DFT results

tantalum arsenide (I41md), platinum at the tantalum position, 1 in 18 by DFT-HSE06 (remark: doubtful: it includes the strain energy of another functional's geometry) => ΔE_sub 3.01 eV
VSnS4 (Pmn21), nanosheet, 1 layer by BEEF-vdW => total magnetic moment per atom 0.16 Bohr magnetons per atom